Relaxed structures from a DFT study of these cases:
- the etch step (*Ge)2GeBr2 + F(g) → (*Ge)GeBr2F + *Ge• (F• breaking the Ge-Ge back bond; once the site has reacted with 1 Br2) on Ge(100)-(2×1), with one Br on each dimer atom
- the etch step F(g) → F (on its neighbour Ge), with none of the surface's bonds parted (the first reaction of F• near the Ge-Ge back bond of (*Ge)2GeBr2; once the site has reacted with 1 Br2) on Ge(100)-(2×1), with one Br on each dimer atom

They can include metastable forms and reference structures, such as a clean host or a free molecule. Learned potentials proposed many of the starting structures, and made any amorphous part.

A slab (Br10FGe56H16), relaxed in r2SCAN+rVV10 with the first 32 atoms held:
83
Lattice="11.3135 0 0 0 11.3135 0 0 0 27.5" pbc="T T F"
H 3.68 0.85 6.01
H 9.33 0.85 6
H 4.81 1.98 6.01
H 10.47 1.98 6
H 0.85 3.67 6
H 6.51 3.68 6.01
H 1.98 4.81 6
H 7.64 4.81 6.01
H 3.67 6.5 6
H 9.33 6.51 6.01
H 4.81 7.64 6
H 10.46 7.64 6.01
H 0.85 9.33 6.01
H 6.5 9.33 6
H 1.98 10.46 6.01
H 7.64 10.47 6
Ge 2.83 0 6.94
Ge 8.49 0 6.94
Ge 0 2.83 6.94
Ge 5.66 2.83 6.94
Ge 2.83 5.66 6.94
Ge 8.49 5.66 6.94
Ge 0 8.49 6.94
Ge 5.66 8.49 6.94
Ge 1.41 1.41 8.35
Ge 7.07 1.41 8.35
Ge 4.24 4.24 8.35
Ge 9.9 4.24 8.35
Ge 1.41 7.07 8.35
Ge 7.07 7.07 8.35
Ge 4.24 9.9 8.35
Ge 9.9 9.9 8.35
Ge 8.514 2.8 9.75
Ge 5.653 0.006 9.759
Ge 11.296 0.014 9.775
Ge 2.83 2.829 9.785
Ge 0.009 5.635 9.757
Ge 5.629 5.672 9.756
Ge 2.82 8.492 9.754
Ge 8.471 8.496 9.767
Ge 7.069 4.216 11.071
Ge 9.948 7.098 11.114
Ge 1.378 9.876 11.133
Ge 4.263 1.407 11.183
Ge 1.411 4.241 11.224
Ge 4.21 7.082 11.199
Ge 7.052 9.925 11.196
Ge 9.913 1.441 11.252
Ge 8.482 5.63 12.422
Ge 2.775 0.002 12.527
Ge 5.781 2.798 12.571
Ge 0.151 8.32 12.577
Ge 5.589 8.549 12.629
Ge 2.827 5.655 12.668
Ge 8.492 11.303 12.67
Ge 0.002 2.87 12.753
Ge 7.141 7.104 13.81
Ge 9.99 9.8 13.862
Ge 4.28 4.125 13.96
Ge 9.807 4.366 14.044
Ge 4.111 9.929 14.044
Ge 1.429 1.359 14.115
Ge 7.103 1.393 14.144
Ge 1.497 6.82 14.398
Ge 5.767 5.649 15.156
Ge 8.88 8.094 15.18
Ge 5.08 0.483 15.328
Ge 3.356 2.321 15.32
Ge 0.447 10.712 15.258
Ge 10.587 6.314 15.395
Ge 2.232 8.964 15.397
F 2.106 5.482 15.526
Ge 8.721 2.711 15.734
Br 10.998 2.812 16.536
Br 4.696 6.914 16.719
Br 7.305 4.654 16.761
Br 8.007 8.715 17.216
Br 11.011 10.869 17.429
Br 3.087 2.974 17.512
Br 5.113 11.043 17.504
Br 8.017 1.508 17.642
Br 10.862 6.12 17.674
Br 2.371 8.768 17.715

A slab (Br10FGe56H16, net moment 1 μB), relaxed in r2SCAN+rVV10 with the first 32 atoms held:
83
Lattice="11.3135 0 0 0 11.3135 0 0 0 25" pbc="T T F"
H 3.68 0.85 6.01
H 9.33 0.85 6
H 4.81 1.98 6.01
H 10.47 1.98 6
H 0.85 3.67 6
H 6.51 3.68 6.01
H 1.98 4.81 6
H 7.64 4.81 6.01
H 3.67 6.5 6
H 9.33 6.51 6.01
H 4.81 7.64 6
H 10.46 7.64 6.01
H 0.85 9.33 6.01
H 6.5 9.33 6
H 1.98 10.46 6.01
H 7.64 10.47 6
Ge 2.83 0 6.94
Ge 8.49 0 6.94
Ge 0 2.83 6.94
Ge 5.66 2.83 6.94
Ge 2.83 5.66 6.94
Ge 8.49 5.66 6.94
Ge 0 8.49 6.94
Ge 5.66 8.49 6.94
Ge 1.41 1.41 8.35
Ge 7.07 1.41 8.35
Ge 4.24 4.24 8.35
Ge 9.9 4.24 8.35
Ge 1.41 7.07 8.35
Ge 7.07 7.07 8.35
Ge 4.24 9.9 8.35
Ge 9.9 9.9 8.35
Ge 11.299 5.647 9.747
Ge 5.633 5.678 9.75
Ge 5.665 0.008 9.79
Ge 11.303 0.011 9.761
Ge 2.817 2.828 9.753
Ge 8.509 2.8 9.754
Ge 2.862 8.454 9.753
Ge 8.461 8.503 9.75
Ge 7.089 4.263 11.076
Ge 9.884 7.086 11.113
Ge 1.453 9.905 11.085
Ge 9.897 1.399 11.24
Ge 4.248 1.465 11.181
Ge 1.359 4.196 11.167
Ge 4.263 7.071 11.247
Ge 7.061 9.874 11.233
Ge 0.024 8.502 12.45
Ge 8.451 5.662 12.49
Ge 2.86 11.281 12.517
Ge 5.722 2.925 12.553
Ge 2.752 5.619 12.559
Ge 0.01 2.786 12.7
Ge 5.711 8.447 12.734
Ge 8.486 11.284 12.672
Ge 9.861 4.325 13.948
Ge 1.378 7.098 13.937
Ge 6.999 1.425 13.989
Ge 4.064 4.122 13.977
Ge 10.033 9.886 14.005
Ge 1.447 1.268 14.051
Ge 7.1 6.929 14.108
Ge 4.241 9.912 14.051
Ge 9.1 7.957 15.092
Ge 10.838 6.162 15.216
Ge 2.37 8.898 15.238
Ge 5.159 0.491 15.314
Ge 3.31 2.192 15.29
Ge 8.374 2.936 15.289
Ge 0.619 10.667 15.337
Br 4.1 5.716 15.776
F 5.602 8.616 16.232
Br 9.784 1.689 16.603
Ge 6.355 7.082 16.76
Br 6.992 3.928 16.87
Br 11.236 5.535 17.395
Br 2.737 8.275 17.425
Br 8.646 8.514 17.359
Br 5.78 0.19 17.505
Br 2.763 2.743 17.452
Br 0.426 10.821 17.653
Br 5.67 6.852 19.023
